Simulation summary

α-cristobalite SiO2(101) surface with 4.9 single silanol groups per nm², band of the bend of OH bonded to Si (mixed with the Si-O stretch of OH bonded to Si; motion of the slab's own bonds; the lower in wavenumber of 2 such; one mode per cell) at the reacting site before the step O-MoCl4* + H2O → O-MoCl3(OH)* + HCl (earlier: MoCl5 binds at O-H and loses Cl as HCl), 1.6 nm² surface cell by r²SCAN+rVV10 (remark: such values missed their lab check in r2SCAN+rVV10) → harmonic frequency ω 898 1/cm